Simulation summary

Within r²SCAN+rVV10, the clean GaAs(110) surface with an adsorbed Nb_6 cluster (without surface reaction) (remark: this method missed its lab check; an atom lies within the surface; a larger cell may hold a lower, longer shape; rests on an intact structure that is metastable against reacting with the surface; the flat form isn't level) is found to have an energy of the heaped or upright form relative to the flat-lying form of -1.44 eV.
Within DFT (PBEsol), a 6-atom Ta cluster on Pt(111) (unreacted with the surface) (remark: the same calculation in r2SCAN+rVV10 missed its lab check; a larger cell may hold a lower, longer shape; rests on an intact structure that is metastable against reacting with the surface) is found to have an energy of the heaped or upright form relative to the flat-lying form of 0.37 eV.
Within rev-vdW-DF2, a 3-atom silver cluster adsorbed on the α-cristobalite SiO₂(101) surface bearing 2.4 trimethylsiloxy and 2.4 OH groups per nm² (without surface reaction) (remark: the same calculation in r2SCAN+rVV10 missed its lab check; may include a change of the surface itself; an atom lies within the surface; the flat form isn't level) is found to have an energy of the heaped or upright form relative to the flat-lying form of -0.22 eV.
a 3-atom Re cluster on bare rutile TiO2(110) (unreacted with the surface) was studied in r²SCAN+rVV10 (remark: this method missed its lab check; depends on the slab's thickness; the flat form isn't level), where its energy of the heaped or upright form relative to the flat-lying form equals -0.43 eV.
a 5-atom Ti cluster on Ag(111) (unreacted with the surface) was studied in RPBE (remark: the same calculation in r2SCAN+rVV10 missed its lab check), where its energy of the heaped or upright form relative to the flat-lying form equals -0.51 eV.
Within r²SCAN+rVV10, Mg_3 on OH-covered monoclinic HfO₂(-111) (terminal OH: 2.3 nm⁻², bridging OH: 2.3 nm⁻²) (without surface reaction) (remark: this method missed its lab check) is found to have an energy of the heaped or upright form relative to the flat-lying form of 0.89 eV.
Within r²SCAN+rVV10, a 5-atom Ag cluster on bare RuAl(110) (unreacted with the surface) (remark: this method missed its lab check; the program warned about an electronic state; the slab's magnetism may be an artefact) is found to have an energy of the heaped or upright form relative to the flat-lying form of 0.62 eV.
a 6-atom Bi cluster on β-Si3N4(10-10) with 4.5 NH2 and 4.5 NH per nm² (unreacted with the surface) was studied in rev-vdW-DF2 (remark: the same calculation in r2SCAN+rVV10 missed its lab check), where its energy of the heaped or upright form relative to the flat-lying form equals -1.69 eV.